{"compound": "Cd₅S₃Se₂", "space_group": "Cm", "system": "P atom occupying a Se lattice site (P_Se) (site 1 of 2), 1/6 substitution", "method": "DFT (LDA)", "remark": "doubtful: the moment doesn't fit the electron count, so bands are partly filled on this k-mesh", "total magnetic moment per cell [Bohr magnetons]": 0.556, "maximum site-projected spin moment [Bohr magnetons]": 0.207}
{"compound": "α-Ga₂O₃(0001) surface", "space_group": "R-3c", "system": "slab thickness = 9.0 Å", "method": "DFT-PBEsol", "calculated E_gap [eV]": 2.87, "experimental value": "bulk Ga2O3 (α, corundum, R-3c): band gap = 5.1 eV"}